First-principles data

crystal & functional & remark & thermopower at room temperature [μV/K] \\
\hline
W–Al–Ir–N glass (41 at.% W, 13 at.% Al, 13 at.% Ir and 33 at.% N) & r2SCAN & a learned potential made the glass; not converged & 1.9 \\